Simulation summary

A surface Zn atom (bonded to 3 O, and to F of the adsorbate; 2.6 Å below the adsorbate-free surface's top heavy atom) beside reacted HF (split into F (on Zn) and H (on O)) on ZnO(101̄0) (wurtzite), fluorinated, 11.9 F per square nanometre (adsorbed at an areal density of 0.75/nm²) was studied in PBEsol ΔSCF on r2SCAN+rVV10 geometries (remark: its lab check passed, but had no case like this; the surface is metastable, as it has a lower form; its calibration, in a metal, may not carry over; other products may be lower), where its binding energy E_b of the zinc 2p3/2 level with respect to the vacuum level of the surface without adsorbates (calibrated to one measured line) equals 1027.77 eV.